Calculated properties

Compound, Case, Functional, Remark, Result
the aqueous reaction HF + SiH(GeH3)(SiH3)2 → SiHF(SiH3)2 + GeH4, "undissociated molecules at 1 mol/L in pure water, no explicit solvent", PBE0-D3(BJ)/SMD//B3LYP-D4, checked against only a few measurements; the continuum hydrates HF too weakly, Gibbs energy of reaction at 25 °C -57.9 kJ/mol
formation of NH3 and Si(OH)(NH2)2(NHSiH3) from Si(NH2)3(NHSiH3) and H2O in aqueous solution, "undissociated molecules at 1 mol/L in pure water, no explicit solvent", PBE0-D3(BJ)/SMD//B3LYP-D4, checked against only a few measurements, Gibbs energy of reaction at 25 °C -47.8 kJ/mol
"HCl + Ga(OH)2(OGaF2(H2O))(H2O) = GaF2Cl(H2O) + Ga(OH)3(H2O) (aqueous, left to right)", "undissociated molecules at 1 mol/L in pure water, no explicit solvent", PBE0-D3(BJ)/SMD//B3LYP-D4, checked against only a few measurements, Gibbs energy of reaction at 25 °C -20.6 kJ/mol
formation of CH3COOH and Si(OCH3)(OSiH3)3 from CH3C(O)OOH and Si(CH3)(OSiH3)3 in aqueous solution, "undissociated molecules at 1 mol/L in pure water, no explicit solvent", DLPNO-CCSD(T)/CBS//B3LYP-D4 plus ωB97M-V/SMD solvation, checked against only a few measurements, Gibbs energy of reaction at 25 °C -333.3 kJ/mol
the aqueous reaction HF + Si(OH)3(OSiF2(OSi(OH)3)) → Si(OH)4 + Si(OH)3(OSiF3), "undissociated molecules at 1 mol/L in pure water, no explicit solvent", DLPNO-CCSD(T)/CBS//B3LYP-D4 plus ωB97M-V/SMD solvation, checked against only a few measurements; the continuum hydrates HF too weakly, Gibbs energy of reaction at 25 °C -19.0 kJ/mol
the aqueous reaction HF + H12N4O2Si4 (SMILES O[Si]1(O)N[SiH2]N[SiH2]N[SiH2]N1) → SiF(OH)2(NHSiH2NHSiH2NHSiH2NH2), "undissociated molecules at 1 mol/L in pure water, no explicit solvent", PBE0-D3(BJ)/SMD//B3LYP-D4, checked against only a few measurements; the continuum hydrates HF too weakly, Gibbs energy of reaction at 25 °C -58.2 kJ/mol
aqueous reaction CH3COOH + Al(OH)2(OAl(OH)2(H2O))(H2O) → Al(OH)2(OC(O)(CH3))(H2O) + Al(OH)3(H2O), "undissociated molecules at 1 mol/L in pure water, no explicit solvent", DLPNO-CCSD(T)/CBS//B3LYP-D4 plus ωB97M-V/SMD solvation, checked against only a few measurements, Gibbs energy of reaction at 25 °C 27.0 kJ/mol
the aqueous reaction HF + SiF(OH)2(OSiF3) → SiF4 + SiF(OH)3, "undissociated molecules at 1 mol/L in pure water, no explicit solvent", ωB97M-V/SMD//B3LYP-D4, checked against only a few measurements; the continuum hydrates HF too weakly, Gibbs energy of reaction at 25 °C -16.0 kJ/mol; electronic energy of reaction -7.9 kJ/mol
the aqueous reaction NH2OH + Ta(O)(OH)2(OTa(O)(OH)2) → Ta(O)(OH)2(ONH2) + Ta(O)(OH)3, "undissociated molecules at 1 mol/L in pure water, no explicit solvent", ωB97M-V/SMD//B3LYP-D4, checked against only a few measurements, Gibbs energy of reaction at 25 °C -10.8 kJ/mol; electronic energy of reaction -6.2 kJ/mol
reaction H2O + Ti(OH)3(OTiF(OH)2) → TiF(OH)3 + Ti(OH)4 in aqueous solution, "undissociated molecules at 1 mol/L in pure water, no explicit solvent", r2SCAN-D4/SMD//B3LYP-D4, checked against only a few measurements, Gibbs energy of reaction at 25 °C 9.9 kJ/mol
the aqueous reaction H3PO4 + Zn(OH)(OSn(OH)3)(H2O)2 → Sn(OH)3(OP(O)(OH)2) + Zn(OH)2(H2O)2, "undissociated molecules at 1 mol/L in pure water, no explicit solvent", r2SCAN-D4/SMD//B3LYP-D4, checked against only a few measurements, Gibbs energy of reaction at 25 °C 0.1 kJ/mol
the aqueous reaction H2O + [Si(OH)3(BH3)]⁻ → Si(OH)4 + [BH4]⁻, "undissociated molecules at 1 mol/L in pure water, no explicit solvent", r2SCAN-D4/SMD//B3LYP-D4, checked against only a few measurements, Gibbs energy of reaction at 25 °C -112.5 kJ/mol
the aqueous reaction HCl + In(OH)2(OIn(OH)2(H2O))(H2O) → InCl(OH)2(H2O) + In(OH)3(H2O), "undissociated molecules at 1 mol/L in pure water, no explicit solvent", PBE0-D3(BJ)/SMD//B3LYP-D4, checked against only a few measurements, Gibbs energy of reaction at 25 °C -58.3 kJ/mol
aqueous reaction H2O + H14Si9 (SMILES [SiH2]1[SiH]2[SiH2][SiH]3[SiH2][SiH]1[SiH2][SiH]3[SiH2]2) → H16OSi9 (SMILES O[SiH]1[SiH2][SiH]2[SiH2][SiH]([SiH3])[SiH2][SiH]1[SiH2]2), "undissociated molecules at 1 mol/L in pure water, no explicit solvent", DLPNO-CCSD(T)/CBS//B3LYP-D4 plus ωB97M-V/SMD solvation, checked against only a few measurements, Gibbs energy of reaction at 25 °C -28.6 kJ/mol
aqueous reaction H3PO4 + [Si(OH)3(OB(OH)3)]⁻ → Si(OH)3(OP(O)(OH)2) + [B(OH)4]⁻, "undissociated molecules at 1 mol/L in pure water, no explicit solvent", ωB97M-V/C-PCM//B3LYP-D4, checked against only a few measurements, Gibbs energy of reaction at 25 °C 25.3 kJ/mol
reaction SiF3(Si(SiH3)3) + H2O → SiF3(OH) + SiH(SiH3)3 in aqueous solution, "undissociated molecules at 1 mol/L in pure water, no explicit solvent", ωB97M-V/C-PCM//B3LYP-D4, checked against only a few measurements, Gibbs energy of reaction at 25 °C -111.1 kJ/mol